Simulation summary

Formula & Space group & System & Functional & Remark & Result \\
\hline
Cl substituting on the Mo site at the (211) twin interface in C11b-type MoSi2 & - & X_Mo substitutional at the GB, distance to GB plane 1.5 Å, one X atom per 0.85 nm² & r2SCAN & not checked against measurements; the solute relaxes over 1 Å off that site & segregation energy relative to a substitutional site in bulk MoSi2 (negative = favorable segregation) -2.58 eV \\
aqueous conversion of [WO2(C3H3O4)2(H2O)] (distorted octahedral, singlet, ligand bound by 3 carboxyl O, protonated at carboxyl O ×2) to [WO2(C3H3O4)2] (octahedral, singlet, ligand bound by 4 carboxyl O, protonated at carboxyl O ×2) & - & balanced by liquid water; ligand, in any protonation state: malonate & LC-ωPBE-D3(BJ)/SMD//B3LYP-D4 with no outer waters & not checked against measurements & Gibbs energy change under standard-state conditions at 25 °C -15.7 kJ/mol \\
HfF4(s) & C2/c & etch reaction HfF4(s) + 2 Hacnac(g) → HfF2(acnac)2(g) + 2 HF(g) (acnac = 4-iminopent-2-en-2-olate) & RPBE//r²SCAN+rVV10 & only r2SCAN+rVV10 has a lab check's verdict & overall ΔE per removed atom 0.96 eV \\
amorphous In-Ga-Zn oxide (In:Ga:Zn = 1:3:6) & - & O atom (bonded to 1 Ga and 2 Zn; 2.64 Å from the defect) at interstitial H (charge -1; as H on metal; nearest metals Ga at 1.6 Å, Zn at 1.9 Å, Zn at 2.6 Å, Ga at 2.7 Å and Ga at 3.1 Å) & r2SCAN & such values missed their lab check; a learned potential made the glass; usually not the lowest form at this charge & ¹⁷O quadrupolar coupling constant C_Q 4.19 MHz; quadrupolar asymmetry parameter ηQ 0.45 \\
bare RuAl(110) following oxygen adsorption, 23.9 × 10¹⁴ cm⁻² O added & - & lateral cell area of 1.00 nm² & r²SCAN+rVV10 & a rebuilt layer, which a real surface needn't reach; from a provisional projection; r2SCAN+rVV10's magnetism here may be an artefact & ICOHP(O-Al), mean for added O bonded to 3 Al -5.39 eV; average covalent bond order ICOBI between O and Al for newly added O bonded to 3 Al 0.51 \\
free-standing (100) slab of tetragonal (P42/nmc) ZrO2 with 8 cation layers & - & each surface loses 1 O per 37 Å² cell and gains 2 Cl per O lost, hkl referred to a 3.6 × 3.6 × 5.2 Å cell & PBEsol on r²SCAN+rVV10 geometries & not checked against measurements & surface energy γ (mean of both faces, relative to the crystal and free HCl and H2O at 0 K) 0.47 J/m²; E_form referenced to monoclinic P21/c bulk and free molecular HCl and H2O at 0 K 216.3 meV per cation; relative energy of the parent bulk polymorph, referenced to bulk monoclinic P21/c 78.7 meV per cation; magnitude of the vacuum potential step across the slab 0.02 eV \\
gaseous SiH2BrI⁺ & - & doublet, cation of: bromoiodosilane & ωB97X-D3(BJ) & - & Hirshfeld spin population ρ_spin(Br) 0.31; Hirshfeld spin population ρ_spin(I) 0.68 \\
fluorinated rutile SnO2(110), with 9.3 F per nm² & - & reaction Sn* + 4 F* + Hacac(g) → Sn vacancy + SnF3(acac)(g) + HF(g) at a top Sn atom (originally bonded to 5 O and 1 F), 1.29 nm² cell & rev-vdW-DF2//r²SCAN+rVV10 & r2SCAN+rVV10 missed its lab check on which materials etch; sensitive to the slab's thickness & overall ΔE per removed atom 4.32 eV \\
gas-phase oxidative addition CoCp(CO) + HCl → CoHCpCl(CO) & - & - & collision-limit rate theory on ωB97M-V//ωB97X-D3(BJ) & this method missed its lab check on rates; no saddle was found, and the real rate may be far lower; a species has a lower, rearranged form; one step's saddle wasn't found in DFT; needs a change of spin, so may be far slower; may be far slower at low pressure & log10 of an upper bound on the reaction probability per collision (200 °C, singlet path, high-pressure limit) -0.2; log10 of an upper bound on the reaction probability per collision (300 °C, singlet path, high-pressure limit) -0.7; log10 of an upper bound on the reaction probability per collision (400 °C, singlet path, high-pressure limit) -1.2 \\
Ru(EtCp)(dmpd) adsorbed on Ru(10-15) & - & dmpd: 2,4-dimethylpentadienyl & detailed balance with unit sticking on rev-vdW-DF2 & this method missed its lab check on binding energies & log₁₀ of the desorption rate coefficient in s⁻¹ at 200 °C -26.4; log₁₀ of the desorption rate coefficient in s⁻¹ at 300 °C -18.7; log₁₀ of the desorption rate coefficient in s⁻¹ at 400 °C -13.3 \\
diamond cubic silicon & - & carbon interstitial adjacent to substitutional germanium (C_i–Ge_Si), charge +1, spin 1/2, about Cs symmetry, nucleus: Si with 1 C at 1.85 Å and 3 Si at 2.34 to 2.45 Å, 1.85 Å from the atom with the most spin & r²SCAN on HSE06 geometries & sensitive to the k-mesh & net unpaired spin inside the atomic Voronoi polyhedron 0.008 electrons \\
Mo(110) (clean surface) & - & ordered monolayer of the alkyne C20H38 (R-C≡CH → RCC* + ½ H2, R = octadecyl), 1-molecule cell, 3.58 molecules/nm² & optB88-vdW on rev-vdW-DF2 geometries & not checked against measurements; noisy by about 0.05 eV & Φ_bare 4.85 eV \\